Calculated properties

a mean-field microkinetic model on r2SCAN+rVV10//rev-vdW-DF2 (worse than guessing on published processes) predicts that thermal ALD, NiCp(NO)/H2O, Ni on Ni(111) (doses: 10 Pa for 2 s then 100 Pa for 10 s, with 5 s purges) (remark: this model missed its lab check; the model has no sink for the precursor's carbon, so any that stays limits growth; self-limited growth, with solid NiO favoured) has a net Ni loading per cycle at T = 300 °C of 4.5 atoms/nm².